Computed values

ωB97M-V/SMD//B3LYP-D4 run on cleavage of Si-Ge in Si(OSiH3)2(GeH3)-GeH3 by aqueous F⁻ (model cluster for SiGe with its native oxide on top), 3 extra explicit H2O, [etchant] = 1 M, associative pathway (remark: this method missed its lab check; the change with temperature is unreliable; ωB97M-V's barriers for Ge and SiGe are far above those from measured etch rates) finished: log10 of the Eyring rate constant per bond (s⁻¹) at 80 °C and 1 M etchant = 5.5
DFT-r2SCAN run on Zn2SnO4 (P4122) with 6.25% of the Zn sites occupied by Hf (1.5×10²¹ cm⁻³), ordered neutral dopants, site CN = 6 (O neighbors), undoped-host lattice (r2SCAN), site sym. 2, w/o SOC (remark: the same calculation in HSE06 missed its lab check; another form is close in energy, and other methods may prefer it) finished: ε_F − ε_v = 3.845 eV, blue shift of the absorption edge = 1.839 eV, electron optical mass = 0.635 m₀, unscreened free-carrier plasma energy = 2.59 eV
RPBE//r2SCAN+rVV10 run on β-Si3N4(0001) with NH2 and NH coverages of 6.0 and 6.0 nm⁻², etch step (*N)2(*NH)SiCl + HCl(g) + H2O(g) → (*N)(*NH)SiCl2 + *NH + H2O(g) (HCl breaking the Si-N back bond (to *N), with H2O as the proton's relay), A_cell = 1.50 nm² (remark: not checked against measurements; a better way to the gas may need less) finished: E_des of the gaseous product = 0.21 eV
DFT-PBEsol run on α-cristobalite SiO2(101) with 4.9 single silanols per nm², band of the Si-O stretch of OH bonded to Si (mixed with the bend of OH bonded to Si; motion of the slab's own bonds; the lower in wavenumber of 2 such; one mode per cell) at the reacting site before the step Zr-O-H* + HfCl4 → Zr-O-HfCl3* + HCl (earlier: ZrCl4 binds at O-H and loses Cl as HCl, then H2O replaces the grafted group's Cl with OH, releasing HCl (three times)), 1.6 nm² cell (remark: not checked against measurements) finished: infrared intensity I_⊥ (per cell, field perpendicular to the surface plane) = 2.1 km/mol
r2SCAN+rVV10 run on Ge(110) with one F bonded to every outermost Ge atom, etch step (*Ge)(*GeF)GeF2 + H(g) → (*Ge)GeHF2 + *GeF• (H• breaking the Ge-Ge chain bond; once the site has reacted with 1 F2), 1.36 nm² slab cell finished: ΔE_ZPE for the reaction, from isolated reactants to product = 0.20 eV
PBEsol on rescaled r2SCAN geometries run on Nb4N3 (space group I4/mmm, no. 139), B bound to the Nb vacancy, the lowest of the inequivalent Nb sites, B next to 5 Nb, including the vacancy's formation, B taken from α-rhombohedral B, removed Nb referred to the pure element (remark: not checked against measurements; a site further from the vacancy may bind it more) finished: heat of solution without zero-point correction = 1.18 eV
PBE0-D3(BJ)//ωB97X-D3(BJ) run on the reactant complex of the gas-phase addition Mo((CH3)3CN)2(N(CH3)2)2 + CH3OH → Mo((CH3)3CNH)((CH3)3CN)(N(CH3)2)2(CH3O), singlet (remark: not checked against measurements) finished: ΔH_298 with respect to the isolated reactants = -29.1 kJ mol⁻¹
LAK on r2SCAN geometries run on amorphous InZnO_x (In/Zn = 2/1), O atom (bonded to 4 In at 2.08 to 2.31 Å), quenched structure 4, no defects (remark: such values missed their lab check; a learned potential made the glass) finished: ¹⁷O quadrupole coupling C_Q (eQV_zz/h) = -2.38 MHz
BEEF-vdW on rev-vdW-DF2 geometries run on clean (101) facet of anatase-phase TiO2, ordered monolayer of the carboxylic acid C12H22O2 (R-COOH → RCOO* + H*, R = undec-10-enyl, H* on a surface anion), coverage 3.45 molecules nm⁻², 2 per surface cell (remark: not checked against measurements) finished: ΔE_rxn per molecule (vs uncoated surface + gas, negative if favourable) = -1.63 eV
DFT-HSE06 run on AlN, gallium–carbon complex (Ga_Al–C_N), charge +1, spin 1, about C1 symmetry, nucleus: N with 4 Al at 1.86 to 1.91 Å, 3.07 Å from the atom with the most spin finished: isotropic part of the nitrogen-14 hyperfine tensor = 2.42 MHz, axial part b of the ¹⁴N hyperfine interaction (A∥ = a_iso + 2b) = 1.87 MHz, quadrupolar coupling constant C_Q for nitrogen-14 = 0.44 MHz, electric field gradient asymmetry parameter = 0.27, Voronoi spin population of the atom = 0.064 electrons, site-projected net spin of s character (PAW sphere) = 0.003 electrons
optB88-vdW//rev-vdW-DF2 run on Ni(iPr-dad)2 adsorbed on Al/Ni-terminated NiAl(110) precovered with 1.8 CH3CH(CH2)CH3 per nm², 1.64 nm² cell, iPr-dad: 1,4-diisopropyl-1,4-diazabutadiene (remark: the same calculation in rev-vdW-DF2 missed its lab check on clean surfaces) finished: adsorption energy (negative values indicate binding) = -1.59 eV, change in adsorbate binding energy from the clean surface (positive = weakened, negative = strengthened) = -0.20 eV
ωB97M-V/SMD//B3LYP-D4 run on Ga-P bond oxidation by H2O2 + H3O⁺ (aqueous, Ga(OH)2(H2O)-PH2 cluster as a model for GaP), extra explicit H2O: 3, etchant: 1 M and preassociated, oxidation: multistep (remark: this method missed its lab check; probably too high, as this functional overestimates saddles with a long O-O bond; includes the metal's uptake of water; the metal may hold too few waters) finished: ΔG of TS3 relative to separated reactants (P–O formation, Ga–P and O–O scission, H transfer, 25 °C) = 66.9 kJ mol⁻¹
PBEsol ΔSCF on HSE06 geometries run on amorphous HfO2/amorphous InGa3Zn2O8 heterostructure, In atom (bonded to 3 O at 2.08 to 2.15 Å and 1 N at 2.17 Å; bonded to the added N; 6.0 Å into the amorphous InGa3Zn2O8 from the other interface) at N on O's site with added H (charge 0; 4.9 Å into the amorphous InGa3Zn2O8 from the interface) in a stack (remark: atoms' shifts narrowly missed their lab check; one small model of the interface; includes a wider rearrangement of the stack) finished: defect-induced shift in the In 3d binding energy of the same atom = -0.15 eV, contribution of initial-state effects to the indium 3d XPS shift compared with the same atom without the defect = -0.04 eV, In 3d chemical shift due to final-state effects, relative to the same atom in the defect-free system = -0.11 eV
LAK on r2SCAN geometries run on amorphous GaZnO_x (Ga/Zn = 5/1), O atom (bonded to 3 Ga at 1.91 to 1.98 Å), quenched structure 8, no defects (remark: such values missed their lab check; a learned potential made the glass) finished: ¹⁷O quadrupole coupling C_Q (eQV_zz/h) = 5.61 MHz
PBEsol on rescaled r2SCAN geometries run on ScAl (space group Pm-3m), free-standing 0.68 nm thick (111) film, 7 atomic layers, both faces Al-terminated, 300 K, current along [1-21] (remark: not checked against measurements) finished: conductance per unit width in the ballistic limit (Fermi energy shifted by -0.2 eV) = 5.22 G₀/nm, conductance per unit width in the ballistic limit (Fermi energy shifted by -0.1 eV) = 3.72 G₀/nm, conductance per unit width in the ballistic limit (Fermi energy shifted by +0.1 eV) = 3.35 G₀/nm, conductance per unit width in the ballistic limit (Fermi energy shifted by +0.2 eV) = 2.61 G₀/nm
DFT (LDA) run on Al2O3 (monolayer, structure type α-In2Se3), geometry optimized from a polar guess, CN 4 metal at the bottom and CN 6 metal at the top (remark: not checked against measurements; another form is lower than the polar one) finished: VBM relative to the vacuum level above = -8.984 eV, conduction band minimum relative to the top vacuum level = -6.498 eV